Simulation summary

Formula; Symmetry; System; Method; Volume [Å³/atom]
ZrTiO4; I-4m2; +1.2% uniaxial strain along [110]; LDA; 13
PSbO₄; #65; -; LDA; 11